Formula & Case & Method & Highest occupied level of the slab relative to the vacuum level before reaction [eV] & Lowest unoccupied level of the slab relative to the vacuum level before reaction [eV] & Change in the slab's outward dipole per simulation cell on going from the unreacted surface to the saddle point [e Å] \\
\hline
α-cristobalite SiO$_2$(101) slab terminated with F at an areal density of 4.9 nm⁻² & etch step (*O)SiF3 + CHF3(g) → *OCHF2 + SiF4(g) (CHF3 breaking the last Si-O back bond; once the site has reacted with 2 HF), 1.63 nm² surface cell & r2SCAN+rVV10 & -9.17 & -2.26 & -0.01 \\